Computed values

| compound | space group | system | functional | remark | result |
|---|---|---|---|---|---|
| orthorhombic VWN₂ | Pmm2, no. 25 | - | PBEsol | - | a 2.745 Å; b 2.801 Å; cell parameter along the c axis 4.824 Å |
| rhombohedral TiCrC₂ (101̄0) | R3̄m, no. 166 | 5.1 Å film | PBE | doubtful | DOS near EF (about ±0.2 eV) 0.698 states/eV per atom |
| monoclinic La₂TaNbO₈ | P2, no. 3 | - | PBEsol | - | hole effective mass (harmonic mean over directions) 1.870 m_0; highest Γ-point phonon frequency of the simulation cell 778.6 cm^-1 |
| CoPdAs | Pnma | (010) surface, 7.4 Å film | PBE | - | work function φ 4.64 eV |